{"compound": "tetragonal Zn2CdInGa2", "space_group": "No. 99", "method": "LDA", "mean density of states in a window of roughly ±0.4 eV centred on EF [states/eV per atom]": 0.380}
{"compound": "cubic AuBiAs", "space_group": "No. 198", "method": "PET-MAD-S 1.6 (machine-learned potential)", "lowest ω_opt(Γ) (< 0 if imaginary) [1/cm]": 39.39}
{"compound": "monoclinic Cu2Sb2Se5", "space_group": "No. 12", "system": "ultrathin sheet, number of layers: 1", "method": "rVV10", "mean density of states in a window of roughly ±0.2 eV centred on EF [states/eV per atom]": 0.592}
{"compound": "monoclinic Co10InRh3Ni2", "space_group": "No. 6", "method": "GGA-PBEsol", "density ρ [g/cm³]": 9.952, "average nearest-neighbor distance ⟨dNN⟩ [Å]": 2.456, "lattice constant a [Å]": 4.406, "cell parameter along the b axis [Å]": 2.606, "c lattice constant [Å]": 16.47, "lattice angle β of the conventional cell [deg]": 94.06}
{"compound": "trigonal Ni2In3", "space_group": "No. 164", "system": "Sc dopant on a Ni site (ScNi), 5.56% Sc doping", "method": "HISS", "mean density of states in a window of roughly ±0.4 eV centred on EF [states/eV per atom]": 0.235}
{"compound": "rhombohedral CsTcCl6", "space_group": "No. 166", "system": "K dopant on a Cs site (KCs), site fraction 1/4", "method": "optB88-vdW", "remark": "doubtful: the average over energy may be far from the value at the Fermi level itself, and can even change the other way", "mean density of states in a window of roughly ±0.4 eV centred on EF [states/eV per atom]": 0.859}
{"compound": "Rh3Co2Ru2Ti", "space_group": "Pmm2", "method": "PET-OMat-S (machine-learned potential)", "shear sound speed (polycrystalline) [km/s]": 3.016, "θD from elastic constants [K]": 421.8}
{"compound": "Ga2TeS", "space_group": "C2/m", "system": "sheet, 1 layer", "method": "PBEsol+D3(BJ)", "electron affinity [eV]": 4.2}
{"compound": "orthorhombic La2Au3Al4Si2", "space_group": "No. 65", "system": "neutral B in an interstitial position (B_i), 33-atom supercell, elemental reference states", "method": "r²SCAN", "formation enthalpy [eV]": 1.4}
{"compound": "InPbClI2", "system": "ultrathin sheet", "method": "GGA-PBEsol", "lattice constant a [Å]": 4.504, "cell parameter along the b axis [Å]": 10.94, "thickness d from the bottommost to the topmost atom [Å]": 5.928}
{"compound": "hexagonal HfNb2WN4", "space_group": "No. 187", "system": "(11-20) slab, 7.4 Å thick film", "method": "r²SCAN+SOC", "remark": "doubtful: it includes the strain energy of another functional's geometry", "surface formation energy [J/m²]": 2.2}
{"compound": "Ir4Co5", "space_group": "I4/mmm", "system": "(110) surface, 11.0 Å film", "method": "HISS", "remark": "doubtful: it includes the strain energy of another functional's geometry", "surface formation energy [J/m²]": 1.5}
{"compound": "tetragonal LaYAgAl", "space_group": "No. 99", "method": "GGA-PBEsol", "incompressibility [GPa]": 62}
{"compound": "tetragonal La5PtZn4", "space_group": "No. 123", "system": "(110) slab, 5.2 Å thick film", "method": "HSE06", "workfunction [eV]": 2.7}
{"compound": "tetragonal TaIrCoAl", "space_group": "No. 99", "method": "r²SCAN", "lattice constant a [Å]": 2.851, "c lattice constant [Å]": 6.715}
{"compound": "trigonal GaB5P6", "space_group": "No. 156", "method": "GGA-PBEsol", "elastic tensor component C33 [GPa]": 404.7, "elastic tensor component C44 [GPa]": 100.3, "Poisson's ratio (Voigt–Reuss–Hill average)": 0.187, "estimated Vickers hardness (empirical correlation) [GPa]": 16.97}